First-principles data

crystal; symmetry; case; method; remark; result
NiCu2; P-3m1, trigonal; -; r2SCAN; the magnetic order is undecided; magnetization M 0.00 μB per atom
Tm4SnSe3; I4/mmm, tetragonal; neutral missing selenium atom, Se-rich conditions; r2SCAN; -; E_f 4.63 eV
InZr4Se8; R-3m; -; r2SCAN; -; bulk modulus B 21 GPa
TbMoB4; Pbam, orthorhombic; -; HSE06; -; mean atomic volume 10.5 Å³/atom
Ag2MgSiTe4; I-4; -; DD-r2SCANH with spin-orbit coupling; -; DD-r2SCANH minimum direct gap minus fundamental gap 0.00 eV
Zr5CrSb2; I4/mcm, tetragonal; -; r2SCAN; -; "G 56 GPa; Young's modulus E 144 GPa"
CuGa2AsTe2; I-4m2, tetragonal; -; r2SCAN+rVV10; -; bulk modulus B 63 GPa
sulvanite-type Cu3NbTe4; -; -; r2SCAN; -; "theoretical density 6.21 g/cm3; formation energy with respect to competing phases -102 meV per atom; E_coh 3.76 eV/atom"